{"formula": "perovskite (BaTiO3)_8 containing 1 Ti-site Sc and 1 O-site F", "case": "stress-free monoclinic cell (Cm), most stable ordering examined, a ≤ b ≤ c in pseudocubic notation, constant-strain values for one domain at 0 K", "xc": "DFT (LDA)", "remark": "the same calculation in r2SCAN+rVV10 missed its lab check; the cell is polar, so this may be a frozen ferroelectric's response", "mean static permittivity": 73.1, "static permittivity along a": 89.9, "static permittivity along b": 89.9, "static permittivity along c": 39.6}
{"formula": "Mg monomer at a close-packed step on V(110)", "xc": "transition-state theory on r2SCAN+rVV10 with PBEsol's prefactor", "remark": "this method missed its lab check on barriers; the search for paths was incomplete; a saddle lies slightly off the traced path; the program warned about an electronic state; only a scale, as the barrier is under 3 kT", "rate per path of hopping on the terrace (250 °C) [s⁻¹]": 1.6e+11, "rate per path of hopping on the terrace (400 °C) [s⁻¹]": 2.7e+11}
{"formula": "InGaZnO4 (amorphous)", "case": "O atom (neighbours Ga at 1.90 Å (which has 5 O), Ga at 1.94 Å (5 O), Ga at 2.07 Å (5 O), In at 2.17 Å (5 O); 2.34 Å from the defect) at an O vacancy with one H 2.9 Å away (charge 0; as H on metal; the missing O was bonded to 3 In and 1 Ga; the metals nearest to the vacant site are In at 1.8 Å, In at 2.2 Å, Ga at 2.2 Å, In at 3.4 Å and In at 3.6 Å)", "xc": "HSE06 on r2SCAN geometries", "remark": "not checked against measurements; a learned potential made the glass; it may ionize in a larger cell; this form is never the stable one in HSE06", "isotropic ¹⁷O hyperfine coupling [MHz]": -68.5, "principal ¹⁷O hyperfine value (smallest in size) [MHz]": -59.2, "principal ¹⁷O hyperfine value (middle in size) [MHz]": -59.5, "principal ¹⁷O hyperfine value (largest in size) [MHz]": -86.7}
{"formula": "wurtzite GaN", "sg": "P63mc", "case": "Li on Ga's site next to a vacancy of N, charge +1", "xc": "DFT (r2SCAN)", "remark": "such values missed their lab check", "initial-state N 1s binding-energy shift from the perfect crystal (mean over 2 atoms 2.4 Å from the defect's centre, the lower in value of 2 sorts there) [eV]": -0.78, "initial-state N 1s binding-energy shift from the perfect crystal (one atom 2.4 Å from the defect's centre, the higher in value of 2 sorts there) [eV]": -0.71, "initial-state N 1s binding-energy shift from the perfect crystal (mean over 2 atoms 3.9 Å from the defect's centre) [eV]": 0.79, "initial-state N 1s binding-energy shift from the perfect crystal (mean over 2 atoms 4.2 Å from the defect's centre) [eV]": 0.86}
{"formula": "HCl* → Cl* + H* on IrAl(110) (Al/Ir-terminated) with 7.8 Cl/nm² preadsorbed", "case": "A = 1.02 nm²", "xc": "rev-vdW-DF2", "remark": "this method missed its lab check on clean surfaces' barriers; the barrier may be too high, as the path starts above the reactants' lowest state; the layer rearranges into a higher form than its reference, and a lower one may exist", "activation barrier from the adsorbed reactant [eV]": 0.79, "energy of the transition state relative to the gas-phase reactant [eV]": 0.63}
{"formula": "the reaction AlH3(N(CH3)3)* → AlH2(N(CH3)3)* + H* on Ru(0001) precovered with 2.5 acac per nm²", "case": "1.59 nm² cell, acac: acetylacetonate", "xc": "optB88-vdW//rev-vdW-DF2", "remark": "the same calculation in rev-vdW-DF2 missed its lab check on clean surfaces' barriers; the clean surface's cell may differ in width", "energy of the transition state less that on the clean surface, both relative to the gas [eV]": 0.74}
{"formula": "c-elemental silicon", "case": "indium on a lattice site complexed with an interstitial nickel atom, charge-state-specific ground-state geometry", "xc": "DD-r2SCAN", "lowest principal value of the elastic dipole (positive if it expands the crystal) (charge -1, Fermi level at the valence band top) [eV]": 8.5, "middle principal value of the elastic dipole (positive if it expands the crystal) (charge -1, Fermi level at the valence band top) [eV]": 8.5, "highest principal value of the elastic dipole (positive if it expands the crystal) (charge -1, Fermi level at the valence band top) [eV]": 10.0}
{"formula": "amorphous phase of Ta2O5", "case": "reaction Ta-O + HCl → Ta-Cl + H-O of one molecule with one Ta-O bond, single reaction site picked for a low TS: breaking bond 1.89 Å, first shell of attacked Ta 5 O, first shell of leaving O 2 Ta, angle at leaving atom 160°", "xc": "transition-state theory on r2SCAN+rVV10", "remark": "not checked against measurements; a learned potential made the glass; may be several orders of magnitude too high; the search is unsure in glasses with a metal; rough, as the saddle's unstable mode wasn't resolved; the attacked bond doesn't fully break; a higher saddle may lie on the way; no tunnelling or back reaction", "log10 of the rate constant in s⁻¹ (once the molecule is beside the bond, 25 °C)": 9.3, "log10 of the rate per bond in s⁻¹ (in equilibrium with the gas at 1 bar, 25 °C)": 0.1}